{"compound": "Ca5Pt3Au2", "space_group": "P4/mmm", "method": "r²SCAN", "D_calc [g/cm^3]": 8.95, "ΔE vs. competing phases [meV/atom]": 34, "crystal binding energy relative to isolated atoms [eV atom⁻¹]": 4.34, "DOS(E_F) [per eV per atom]": 0.37}
{"compound": "CsGaO2", "space_group": "Immm", "method": "r²SCAN", "D_calc [g/cm^3]": 4.52, "ΔE vs. competing phases [meV/atom]": 107, "crystal binding energy relative to isolated atoms [eV atom⁻¹]": 4.19}
{"compound": "YNiSi", "space_group": "P4/nmm", "method": "r²SCAN", "D_calc [g/cm^3]": 5.50, "ΔE vs. competing phases [meV/atom]": 33, "crystal binding energy relative to isolated atoms [eV atom⁻¹]": 5.29, "DOS(E_F) [per eV per atom]": 0.90}
{"compound": "Rb2CdI4", "space_group": "P2_1/m", "method": "r²SCAN+rVV10", "D_calc [g/cm^3]": 4.20, "ΔE vs. competing phases [meV/atom]": 5, "crystal binding energy relative to isolated atoms [eV atom⁻¹]": 2.55}
{"compound": "TlAgF4", "space_group": "I-4m2", "method": "PBE", "D_calc [g/cm^3]": 5.30, "ΔE vs. competing phases [meV/atom]": -21, "crystal binding energy relative to isolated atoms [eV atom⁻¹]": 3.04}
{"compound": "BaFeBO4", "space_group": "P6_3", "method": "r²SCAN+U+rVV10", "D_calc [g/cm^3]": 4.80, "ΔE vs. competing phases [meV/atom]": 67}
{"compound": "MgInAlS4", "space_group": "I-4", "method": "PBE", "D_calc [g/cm^3]": 2.89, "ΔE vs. competing phases [meV/atom]": 20}
{"compound": "PbVO3", "space_group": "P4mm", "method": "r²SCAN", "D_calc [g/cm^3]": 7.44, "ΔE vs. competing phases [meV/atom]": 24, "crystal binding energy relative to isolated atoms [eV atom⁻¹]": 5.33}
{"compound": "W2MoN2", "space_group": "R-3m", "method": "r²SCAN", "D_calc [g/cm^3]": 14.49, "crystal binding energy relative to isolated atoms [eV atom⁻¹]": 6.60, "DOS(E_F) [per eV per atom]": 0.49}
{"compound": "CaYSc2O5", "space_group": "Cmcm", "method": "PBE", "D_calc [g/cm^3]": 4.39, "ΔE vs. competing phases [meV/atom]": 78, "crystal binding energy relative to isolated atoms [eV atom⁻¹]": 6.54, "DOS(E_F) [per eV per atom]": 0.29}
{"compound": "Cs2ScTlH6", "space_group": "Fm-3m", "method": "r²SCAN", "D_calc [g/cm^3]": 4.36, "ΔE vs. competing phases [meV/atom]": 106, "crystal binding energy relative to isolated atoms [eV atom⁻¹]": 2.39}
{"compound": "NaEuPO4", "space_group": "C2/m", "method": "r²SCAN", "D_calc [g/cm^3]": 4.86, "ΔE vs. competing phases [meV/atom]": 41, "crystal binding energy relative to isolated atoms [eV atom⁻¹]": 5.36}
{"compound": "BaCaMn2Ge2", "space_group": "P4/nmm", "method": "r²SCAN", "D_calc [g/cm^3]": 4.94, "ΔE vs. competing phases [meV/atom]": 10, "crystal binding energy relative to isolated atoms [eV atom⁻¹]": 3.63, "DOS(E_F) [per eV per atom]": 0.08}
{"compound": "PbPtBr6", "space_group": "P4_2/m", "method": "r²SCAN", "D_calc [g/cm^3]": 5.78, "ΔE vs. competing phases [meV/atom]": -41, "crystal binding energy relative to isolated atoms [eV atom⁻¹]": 2.71}
{"compound": "Li4CrSbO6", "space_group": "C2", "method": "r²SCAN", "D_calc [g/cm^3]": 4.50, "ΔE vs. competing phases [meV/atom]": -13, "crystal binding energy relative to isolated atoms [eV atom⁻¹]": 4.62}
{"compound": "SrHgO2", "space_group": "P6_3/mmc", "method": "r²SCAN", "D_calc [g/cm^3]": 6.58, "crystal binding energy relative to isolated atoms [eV atom⁻¹]": 3.84}
{"compound": "KNaLaNbO5", "space_group": "P4/nmm", "method": "r²SCAN", "D_calc [g/cm^3]": 4.47, "ΔE vs. competing phases [meV/atom]": -23, "crystal binding energy relative to isolated atoms [eV atom⁻¹]": 5.87}
{"compound": "Mg5Au5Sn7", "space_group": "P3m1", "method": "r²SCAN", "D_calc [g/cm^3]": 7.93, "ΔE vs. competing phases [meV/atom]": 27, "crystal binding energy relative to isolated atoms [eV atom⁻¹]": 3.24, "DOS(E_F) [per eV per atom]": 0.31}
{"compound": "MgHfFe3Ge", "space_group": "P-3m1", "method": "r²SCAN", "D_calc [g/cm^3]": 8.36, "ΔE vs. competing phases [meV/atom]": 76, "crystal binding energy relative to isolated atoms [eV atom⁻¹]": 4.54, "DOS(E_F) [per eV per atom]": 0.48}
{"compound": "YCuS2", "space_group": "Pnma", "method": "PBE", "D_calc [g/cm^3]": 4.30, "ΔE vs. competing phases [meV/atom]": -7, "crystal binding energy relative to isolated atoms [eV atom⁻¹]": 4.86}
{"compound": "Mn2VO5", "space_group": "Cc", "method": "r²SCAN+U", "D_calc [g/cm^3]": 4.82, "ΔE vs. competing phases [meV/atom]": 69}
{"compound": "ScPt2Cd", "space_group": "Fm-3m", "method": "r²SCAN", "D_calc [g/cm^3]": 13.13, "crystal binding energy relative to isolated atoms [eV atom⁻¹]": 5.02, "DOS(E_F) [per eV per atom]": 0.44}
{"compound": "CsBaCo2O5", "space_group": "Cm", "method": "r²SCAN+U", "D_calc [g/cm^3]": 5.11, "ΔE vs. competing phases [meV/atom]": 96}
{"compound": "TlSbTeSe", "space_group": "R3m", "method": "r²SCAN+rVV10", "D_calc [g/cm^3]": 7.17, "ΔE vs. competing phases [meV/atom]": 5, "crystal binding energy relative to isolated atoms [eV atom⁻¹]": 2.90}